Computed values

Formula, Space group, System, Theory, Result
ScFe₃Si₂, "P6/mmm, hexagonal", -, r²SCAN, B0 151 GPa
Ba2SbH, P4/nmm, -, r2SCAN+rVV10, electron density-of-states effective mass 0.43 m0; DOS effective mass md* for holes 0.91 m0; smallest vertical gap to the next band up among states near the conduction band edge 0.00 eV; electron effective mass in the lightest direction 0.26 m0; maximum directional electron effective mass 1.62 m0; energy separation between the CBM and the opposite-spin conduction band edge 0.00 eV
ordered InAs₀.₂P₀.₈, "I4̄, tetragonal", (110) face, r2SCAN+rVV10, surface energy σ 1.0 J m⁻²
YAlC, "Cmcm, orthorhombic", -, r2SCAN+D4, volume 16 Å^3/atom